Cu [Fm3̄m, #225], W_Cu-B_i pair, periodic simulation cell of 108 sites by DFT (r2SCAN) (remark: not checked against measurements; the lone B has another site of nearly the same energy) -> binding energy (most stable structure identified, positive for attraction and negative for repulsion) 0.578 eV